First-principles data

PBE run on In2GaPAs2 in Imm2, titanium-on-indium substitution (next to 4 As), 1/10 substitution (remark: doubtful: the moment doesn't fit the electron count, so bands are partly filled on this k-mesh) finished: net magnetic moment of the simulation cell (spin only) = 0.750 Bohr magnetons, maximum site-projected spin moment = 0.601 Bohr magnetons